Simulation summary

r2SCAN meta-GGA run on fluorite CaF₂, diffusion of calcium-site beryllium via calcium vacancies, path: the lowest for long-range travel, charge -2 (remark: not checked against measurements) finished: lowest principal value of the saddle's elastic dipole less the ground state's orientation average (positive if it expands the crystal) = -3.8 eV, middle principal value of the saddle's elastic dipole less the ground state's orientation average (positive if it expands the crystal) = 4.9 eV, highest principal value of the saddle's elastic dipole less the ground state's orientation average (positive if it expands the crystal) = 13.1 eV
DFT (PBEsol) run on zinc-blende GaAs [F-43m], S migration by the vacancy mechanism, path: the lowest for long-range travel, on As's site, paired with a vacancy of As, charge -2 (remark: a rival form or path lies close; the same calculation in r2SCAN missed its lab check) finished: lowest principal value of the saddle's elastic dipole less the ground state's orientation average (positive if it expands the crystal) = -19.8 eV, middle principal value of the saddle's elastic dipole less the ground state's orientation average (positive if it expands the crystal) = 1.4 eV, highest principal value of the saddle's elastic dipole less the ground state's orientation average (positive if it expands the crystal) = 5.1 eV
r2SCAN meta-GGA run on theta-Al2O3 [C2/m], S migration by the vacancy mechanism, path: the lowest for long-range travel along one line, on O's site, paired with a vacancy of O, charge +2 (remark: a rival form or path lies close; not checked against measurements) finished: lowest principal value of the saddle's elastic dipole less the ground state's orientation average (positive if it expands the crystal) = -21.0 eV, middle principal value of the saddle's elastic dipole less the ground state's orientation average (positive if it expands the crystal) = 4.3 eV, highest principal value of the saddle's elastic dipole less the ground state's orientation average (positive if it expands the crystal) = 7.4 eV
DFT (PBEsol) run on anatase TiO2 [I41/amd], Au migration by the interstitial mechanism, path: the lowest for long-range travel, charge +3 (remark: not checked against measurements) finished: lowest principal value of the saddle's elastic dipole less the ground state's orientation average (positive if it expands the crystal) = -4.7 eV, middle principal value of the saddle's elastic dipole less the ground state's orientation average (positive if it expands the crystal) = 4.0 eV, highest principal value of the saddle's elastic dipole less the ground state's orientation average (positive if it expands the crystal) = 9.4 eV
DFT (PBEsol) run on bixbyite Y₂O₃, Mnᵢ migration, path: the lowest for long-range travel, charge +3 (remark: depends on the cell's size; a rival form or path lies close; the supercell may bias an open shell's anisotropy; not checked against measurements) finished: lowest principal value of the saddle's elastic dipole less the ground state's orientation average (positive if it expands the crystal) = -16.0 eV, middle principal value of the saddle's elastic dipole less the ground state's orientation average (positive if it expands the crystal) = -3.1 eV, highest principal value of the saddle's elastic dipole less the ground state's orientation average (positive if it expands the crystal) = 7.4 eV
DD-r2SCAN run on zinc-blende GaP, Geᵢ migration, path: the lowest for long-range travel, charge 0 (remark: a rival form or path lies close; not checked against measurements) finished: lowest principal value of the saddle's elastic dipole less the ground state's orientation average (positive if it expands the crystal) = -7.1 eV, middle principal value of the saddle's elastic dipole less the ground state's orientation average (positive if it expands the crystal) = -1.8 eV, highest principal value of the saddle's elastic dipole less the ground state's orientation average (positive if it expands the crystal) = 9.5 eV